First-principles data

compound & space group & system & method & remark & result & expt. \\
\hline
CoNiSi$_4$ & P4/mmm, #123 & neutral Si vacancy ($\mathrm{V_{Si}}$), 24-atom supercell & optB86b-vdW & - & density of states within about 0.4 eV of the Fermi level 0.310 states/eV per atom & - \\
CoFe$_3$ & Pmma, #51 & - & PET-OMat-S (machine-learned potential) & without LO-TO splitting & highest zone-center phonon frequency 307 cm-1 & - \\
NbO$_8$TaVW & Imm2, #44 & - & r²SCAN & - & formation energy -2.59 eV/atom & - \\
I$_8$MgPb$_3$ & P2/m, #10 & - & PBE+D3(BJ) & - & lattice constant a 6.932 Å; lattice constant b 4.407 Å; lattice constant c 15.64 Å; density 5.772 g/cm³; mean distance to the nearest neighbour 3.102 Å; β of the conventional cell 90.97 ° & - \\
ordered Sn$_{0.5}$Ge$_{0.5}$F$_2$ & P2$_1$, #4 & 2D sheet, 1L nanosheet & r²SCAN+rVV10+SOC & - & ionization energy 6.68 eV & - \\
MoO$_6$Te & P4cc, #103 & - & r²SCAN & doubtful & hole mass (harmonic mean over directions) 1.787 m_e & - \\
GeS & R3m & - & PBE & doubtful & lattice constant c 9.890 Å & - \\
tetragonal strontium acetylide & I4/mmm, #139 & - & HSE06 & - & calculated widest gap near the Fermi level 2.956 eV; calculated gap between filled and empty levels 2.956 eV & - \\
C$_2$SiTi & P3m1, #156 & - & SCAN & doubtful: it includes the strain energy of another functional's geometry & formation energy -0.23 eV/atom & - \\
ordered Mo$_{0.75}$W$_{0.25}$S$_2$ & Imm2, #44 & neutral S vacancy ($\mathrm{V_{S}}$) (site 3 of 4), 24-atom supercell & r²SCAN+D3(BJ) & - & mean outward shift of the defect site's first shell of neighbours -0.031 Å; largest shift of a host atom 0.040 Å & - \\
WSiC2 & R3m & neutral C vacancy (3-fold site), 28-atom cell & PBEsol & - & density of states within about 0.4 eV of the Fermi level 0.332 states/eV per atom & - \\
(0 0 1)-oriented magnesium monoxide surface & Fm$\bar{3}$m, #225 & t$_{film}$ = 17.0 Å & r²SCAN & - & ionization energy 5.50 eV & MgO (Fm-3m): ionisation energy = 9.1 eV (UPS) \\
PtPdGeSi & Pmc21 & - & PBEsol & - & lattice constant a 3.579 Å; lattice constant b 6.086 Å; lattice constant c 5.629 Å; density 10.89 g/cm³; mean distance to the nearest neighbour 2.458 Å; shortest distance between two atoms 2.432 Å & - \\
NiO & R-3m & Cd substituting for Ni, 1 in 14 & rSCAN & - & net spin moment of the cell 2 μB; largest spin moment on one atom 1.551 μB & - \\
silicon(IV) sulfide & P2$_1$/c, #14 & 2D sheet, 3-layer & HSE06 & - & calculated smallest direct gap 4.317 eV & - \\
r-boron nitride & - & 2D sheet, 3-layer & rev-vdW-DF2 & - & cleavage energy 0.39 J/m2 & - \\